Calculated properties

Fm-3m MgO(100) on Cmce KO(010) by r²SCAN+rVV10 with HSE06 band edges => valence band offset ΔE_v (positive if lower in KO) -1.09 eV, conduction band offset ΔE_c (positive if lower in KO) 1.36 eV
cubic FeNi₃(100)/tetragonal Ca₄Bi₂O(001) by r²SCAN+rVV10 (remark: this method failed a lab check: work of separation) => work of separation per unit area 1.75 J m-2
tetragonal Ba₄Bi₂O [I4mm, No. 107] by HSE06 hybrid DFT => calculated smallest direct band-gap energy E_g,dir 1.07 eV, calculated band gap in the presence of spin-orbit coupling 0.49 eV
monoclinic CuAl(001)/monoclinic Ga₄GeO₈(001) by r²SCAN+rVV10 => minimum atom–atom distance between film and substrate 1.77 angstrom, interface dipole -1.36 eV